First-principles data

compound; symmetry; system; functional; remark; result
O vacancy in the vicinity of the a-In3GaZn2O8/a-Al2O3 interface; -; 1.4 Å into the amorphous Al2O3 from interface 2, total charge 0, reaction: the O vacancy + H2 → 2 H on its cations; r2SCAN; "one path at one site in one model; the reactants have a lower arrangement; only H's modes are counted; not checked against measurements"; "ΔE_ZPE‡ (forward, H) -0.076 eV; zero-point energy correction to the forward activation energy, with deuterium -0.054 eV; zero-point energy correction to the reverse barrier for hydrogen -0.079 eV; zero-point contribution to the barrier of the back reaction with deuterium -0.056 eV; change in reaction energy due to zero-point energy, for hydrogen 0.003 eV; ΔE_ZPE (reaction, D) 0.002 eV"
Zr3Rh5; Cmcm, orthorhombic; relaxed using the r2SCAN functional, b the shortest axis and a the longest; LAK; -; average Fermi velocity 3.91 ×10⁵ m/s
wurtzite aluminium nitride; P63mc, hexagonal; Sb substituting for Al (Sb_Al), charge state 0, defect concentration 1×10²⁰ cm⁻³, orientational average; HSE06 (partly with r²SCAN force constants) + T-matrix and Boltzmann transport; the same calculation in r2SCAN missed its lab check; "κL (300 K, boundary MFP 20 nm) 27.1 W/m·K; κL (300 K, boundary MFP 100 nm) 51.7 W/m·K; κL (300 K, boundary MFP 1000 nm) 72.4 W/m·K"
silicon–iron neutral-atom pair in isolation; -; energies in the center-of-mass system, collision at zero impact parameter, lowest state found; scalar-relativistic PBE0; not checked against measurements; "internuclear separation at closest approach for E = 1 eV 1.641 angstrom; internuclear separation at closest approach for E = 3 eV 1.545 angstrom; internuclear separation at closest approach for E = 10 eV 1.353 angstrom; internuclear separation at closest approach for E = 30 eV 1.130 angstrom; internuclear separation at closest approach for E = 100 eV 0.885 angstrom; internuclear separation at closest approach for E = 300 eV 0.671 angstrom"
dehydrated surface of amorphous SiO2 bearing strained, exposed Si centers and 1.4 free OH groups per square nanometer; -; SiCl4 adsorbed, simulation cell cross-section 1.45 nm²; transition-state theory on optB88-vdW//r²SCAN+rVV10; "not checked against measurements; one patch of a glass that a learned potential made; the slab has a lower form"; "activation energy for molecular desorption from the Arrhenius equation at 250 °C 0.62 eV; log10 of the rate coefficient for molecular desorption in s⁻¹ at 150 °C 8.5; log10 of the rate coefficient for molecular desorption in s⁻¹ at 250 °C 9.9; log10 of the rate coefficient for molecular desorption in s⁻¹ at 350 °C 10.9; log10 of the rate coefficient for molecular desorption in s⁻¹ at 450 °C 11.5"
isolated slab with 5 metal-atom layers built from bulk ferroelectric Pca21 Hf0.5Zr0.5O2 in the (011) orientation; -; adsorbate-free, polar along c, Hf and Zr ordered in alternate layers; one-shot HSE06 on r²SCAN+rVV10 orbitals and geometries; "not checked against measurements; it may have no barrier to the lower form; only metastable; the k-mesh can miss a band edge"; "electron affinity from the bulk CBM at the positive polar surface 0.57 eV; EA (bulk band edge, negative polar face) 1.99 eV"
Al on Se's site in free-standing monolayer 2H-MoSe2; -; -; dielectric-dependent range-separated hybrid r²SCAN; -; "lowest-energy charge state for a mid-gap Fermi level 0.00 e; highest accessible stable charge state q 1 e; lower end of the range of stable charges -1 e"
clean Ru(0001) surface; -; "N atom (in C6H18N3Sn; bonded to 2 C and Sn) of reacted Sn(NMe2)4 (split into C6H18N3Sn (on Ru) and C2H6N (on Ru)), 0.99 nm⁻² coverage"; r²SCAN+rVV10; other products may be lower; "length of the shortest nitrogen–carbon bond 1.44 angstrom; d_max(N–C) 1.45 angstrom; N-Sn bond distance 2.06 angstrom; height relative to the topmost heavy atom of the surface before adsorption 4.3 angstrom"
amorphous InGaZnO4; -; "Ga atom (bonded to 4 O; 2.78 Å from the defect) at interstitial H (charge -1; as a hydroxyl; nearest metals Ga at 2.5 Å, Ga at 2.5 Å, Ga at 2.8 Å, Ga at 2.9 Å and In at 3.0 Å)"; r2SCAN; "such values missed their lab check; a learned potential made the glass; metals trap two of the electrons, and in HSE06 such forms are almost never as stable as charge +1; includes a lasting rearrangement of the glass"; "⁷¹Ga quadrupolar coupling constant C_Q 16.4 MHz; asymmetry ηQ of the quadrupole coupling tensor 0.30"
gas-phase electron-impact dissociative ionization (CF3)2CO + e⁻ → CF3⁺ + CF3CO + 2e⁻; -; parent molecule: hexafluoroacetone; CCSD(T)//ωB97X-D3(BJ); -; thermodynamic threshold (T = 0 K) 12.57 eV
a free-standing (111) film of 5 cation layers cut from polar orthorhombic (Pca21) HfO2; -; polar axis c, 1×2 cell, with 3 × (F⁻ added on the positive face and O replaced by F on the negative face) per 90 Å² cell; r²SCAN+rVV10; not checked against measurements; "average bond length in cation layer 1 from the positive polar surface 2.113 angstrom; average bond length in cation layer 2 from the positive polar surface 2.151 angstrom; average bond length in cation layer 3 from the positive polar surface 2.132 angstrom; average bond length in cation layer 4 from the positive polar surface 2.129 angstrom; average bond length in cation layer 5 from the positive polar surface 2.103 angstrom"
surface reaction NiCl(ads) + H(ads) → Ni(ads) + HCl(ads) on Ni(111); -; -; r²SCAN+rVV10//rev-vdW-DF2; "the same calculation in rev-vdW-DF2 missed its lab check; probably too high; only an estimate, as no saddle converged"; activation barrier from reactants adsorbed at infinite separation 1.94 eV
amorphous-phase HfAl2O5; -; reaction Hf-O + H2O → Hf-OH + H-O of one molecule with one Hf-O bond, one 2.07 Å bond, chosen for its low-lying saddle point, between the attacked Hf (bonded to 7 O) and the leaving O (bonded to 2 Al and 1 Hf, at 103° and 104° to the bond); rev-vdW-DF2 on r²SCAN+rVV10 geometries; "not checked against measurements; a learned potential made the glass; other bonds change too; the search is unsure in glasses with a metal; includes a lasting rearrangement of the glass"; energy of the unreacted molecule adjacent to the bond vs. the isolated molecule and guest-free glass -0.06 eV
gas-phase dissociative ionization e⁻ + InCl3(NCMe) → InCl2(NCMe)⁺ + Cl + 2 e⁻; -; NCMe: acetonitrile; B2GP-PLYP-D3(BJ)//ωB97X-D3(BJ); not checked against measurements; thermodynamic threshold (T = 0 K) 10.60 eV
clean Cu(111) surface; -; "RuO4 adsorbed on a full inhibitor layer of iodoethane (bound by EtI → C2H5* + I*; 2.7 per nm²), simulation cell cross-section 1.48 nm²"; r²SCAN+rVV10; not checked against measurements; ΔE_ads for the molecularly adsorbed state (negative = stable) -3.02 eV
Ag_4/α-Al2O3(0001) (clean surface); -; lowest-energy 3D or upright configuration; r²SCAN+rVV10; -; "closest Ag···Ag contact within the cluster 2.59 angstrom; minimum distance to surface O atoms 2.30 angstrom; Σq_Bader over the cluster atoms -0.01 e; cluster-projected net spin moment, Hirshfeld scheme 0.0 μB; metal–support adhesion energy of the whole cluster, with the free cluster held in its adsorbed shape (positive if bound) 3.03 eV"
one Mo atom filling a monovacancy 4.4 Å beneath the Ir(111) surface; -; -; rev-vdW-DF2; this method missed its lab check on pure metals; substitution energy E_sub (Mo on the Ir site, elemental solid reference states) -1.28 eV
(0001) surface of β-Si3N4 with 6.0 OH and 6.0 NH groups per square nanometre; -; "MoCl5 adsorbed on a full inhibitor layer of (dimethylamino)trimethylsilane (bound by SiMe3(NMe2) + H* → SiC3H9* + C2H7N; 2.0 per nm²), less one molecule per cell,, simulation cell cross-section 1.50 nm²"; transition-state theory on r²SCAN+rVV10; "not checked against measurements; the slab has a lower form; with estimated vibrations"; "activation energy for molecular desorption from the Arrhenius equation at 400 °C 1.37 eV; log10 of the attempt frequency for molecular desorption in s⁻¹ at 400 °C 17.6; log10 of the rate coefficient for molecular desorption in s⁻¹ at 250 °C 4.4; log10 of the rate coefficient for molecular desorption in s⁻¹ at 400 °C 7.4; log10 of the rate coefficient for molecular desorption in s⁻¹ at 550 °C 9.2"
the reaction NH3* → NH2* + H* on Mo(110) precovered with 7.1 NH per nm²; -; 1.12 nm² cell; r²SCAN+rVV10//rev-vdW-DF2; "not checked against measurements; the layer rearranges into a lower form than its reference; the layer has a lower arrangement that the search missed; the search may have missed a lower arrangement of the layer"; ΔE_rxn (species adsorbed separately) -0.94 eV
a Si dangling bond (backed by three Si) near the interface of La-doped HfO2/SiO2 on Si(001); -; 0.7 Å into the Si from interface 1, the upper (001) face of Si against SiO2; TASK; "one site in one model; one charge is only metastable; the same calculation in HSE06 failed its lab check"; thermodynamic transition level ε(+1/0) relative to the Si valence band maximum -0.27 eV
wurtzite AlN in which Zn replaces 2.08% of the cations and O replaces 2.08% of the anions; -; 0 GPa, Al47ZnN47O quasirandom supercell, single configuration; PBEsol; the same calculation in r2SCAN+rVV10 missed its lab check; square of the thickness-mode electromechanical coupling factor kt 7.5 %
the bcc Mo(110) / about 7 Å of melt-quenched MoO2 / fcc Rh(111) junction; -; the lowest in energy of 3 small samples, listed from the bottom up, matched at 14:15 surface cells, strained by up to 1.7%, each crystal's close-packed rows turned from the last one's by 11°; r²SCAN + Landauer transport; "this method missed its lab check on sharp joins of pure metals; a learned potential made the glass"; "specific resistance for spin-up electrons 24.8 fΩ m²; spin-down specific resistance 40.9 fΩ m²"
(111)-oriented CoSi2 with a bare surface ending in the atomic planes Si, Co, Si; -; "surface Co atom (bonded to 7 Si, and to C of the adsorbate; 0.5 Å below the adsorbate-free surface's top heavy atom) beside reacted HCOOH (split into OH (on Si) and CHO (on Co and Si)), 0.91 nm⁻² coverage"; r²SCAN on r²SCAN+rVV10 geometries; other products may be lower; "net Bader charge of the cobalt atom in the ground state -0.87 e; Q_Bader of Co (final state, incl. core-hole charge) -0.66 e"
monoclinic gallium sesquioxide; -; Mg-vacancy pair (Mg_Ga–V_O), charge 0, spin 1/2, on the O site with 3 Ga at a mean 1.91 Å and the Ga site with 6 O at a mean 2.00 Å, about C1 symmetry, nucleus: O with 3 Ga at 1.85 to 1.91 Å, 3.47 Å from the atom with the most spin; DD-PBE0 on HSE06 geometries; this charge is never the stable one; "¹⁷O A_iso -16.5 MHz; ¹⁷O dipolar hyperfine coupling T (A∥ = a_iso + 2T) -2.10 MHz; ¹⁷O quadrupole coupling constant 6.92 MHz; integrated spin magnetization in the atom's Voronoi volume 0.019 electrons"